Calculated properties

C14H8N2 [#4], at 3 GPa / TASK (remark: doubtful: this method may have relaxed the cell to another structure than the given one) / electron effective mass m* 2.23 m₀
PbMgS2 [I-42d] / SCAN+rVV10 / electron effective mass m* 0.51 m₀
Ne [Fm-3m] / HSEsol (remark: doubtful: the result may owe much to the strain of another method's geometry) / electron effective mass m* 0.77 m₀ [measured: Ne (solid, Fm-3m): electron mass 0.5 m_e (from Wannier series of CH3I impurity, impurity exciton spectra)]
C2N2S3 [#62] / rVV10 / electron effective mass m* 0.78 m₀
HgN3 [#14], at 2 GPa / rev-vdW-DF2 / electron effective mass m* 1.34 m₀
K2CuAuCl6 [I4/mmm] / r2SCAN (remark: doubtful: the gap is so narrow that the bands may be inverted) / electron effective mass m* 0.17 m₀
SnSe [#11], -3% uniaxial strain along [100], other dimensions held / r2SCAN+rVV10 (remark: doubtful: the gap is so narrow that the bands may be inverted) / electron effective mass m* 0.18 m₀
Ba5SrTi4O14 [#38], at 1.5 GPa / PBEsol / electron effective mass m* 0.60 m₀
C7H5NO5 [P-1] / HSE06+D3(BJ) / electron effective mass m* 3.23 m₀
LiFeBr2I2 [#5], -1.5% biaxial strain in the (001) plane / HSEsol / electron effective mass m* 7.51 m₀
NaCaTlSi [#216] / EV93 (remark: doubtful) / electron effective mass m* 0.15 m₀
LiNbIrIn [#216] / LDA (VWN) / electron effective mass m* 0.31 m₀
C10H22MnN4O16P4 [#2], at 7.5 GPa / r2SCAN+rVV10 (remark: doubtful) / electron effective mass m* 7.85 m₀
GeCl3F3Si [#12], at 1 GPa / HSE06+D3 / electron effective mass m* 0.79 m₀
TiSi3O8 [P2/m], +1% biaxial strain in the (001) plane / PBEsol (remark: doubtful) / electron effective mass m* 1.09 m₀
Kr [#225], at 4 GPa / HSE06+D3 / electron effective mass m* 0.38 m₀ [measured: Kr (solid, Fm-3m) at ambient pressure: electron mass 0.5 m_e (from Wannier series of methyl iodide impurity, impurity absorption spectra)]